DFT results

At the DFT (r2SCAN) level, an ordered alloy with zinc at a site fraction x = 1/8 on the aluminum sublattice of AlN (aluminium nitride) in P6$_3$mc (wurtzite phase, neutral Al$_7$ZnN$_8$ cell with P3m1 symmetry, under uniaxial tensile stress in the [0001] direction) shows a ΔV/V$_0$ at 15% tensile strain of 11.5 %, a ΔV/V$_0$ at 15.6% tensile strain of 12.1 % and a ΔV/V$_0$ at 15.9% tensile strain of 12.5 %.
At the DFT (r2SCAN) level, Si in Fd-3m (in shear on (001) along [100], other stresses relaxed) shows a change in volume when sheared to 21% strain of -1.5 %.
According to DFT (r2SCAN), Ta (elemental tantalum) in Im$\bar{3}$m (biaxial tension, ε$_{xx}$ = ε$_{yy}$, σ$_{zz}$ = 0, z ⊥ (110)) (remark: past the first instability in r2SCAN) has a relative volume change at 8% biaxial strain of 6.0 %, a relative volume change at 10% biaxial strain of 7.5 %, a relative volume change at 12% biaxial strain of 8.6 % and a relative volume change at 14% biaxial strain of 9.1 %.
According to DFT (r2SCAN), HfO2 in P21/c (baddeleyite structure, axes a < b < c, β = 100°, in compression along [010], other stresses relaxed) has a (V − V$_0$)/V$_0$ at 0.8% strain in compression of -0.1 %, a (V − V$_0$)/V$_0$ at 2% strain in compression of -0.2 %, a (V − V$_0$)/V$_0$ at 4% strain in compression of -0.9 %, a (V − V$_0$)/V$_0$ at 6% strain in compression of -1.8 %, a (V − V$_0$)/V$_0$ at 8% strain in compression of -2.8 % and a (V − V$_0$)/V$_0$ at 9% strain in compression of -3.1 %.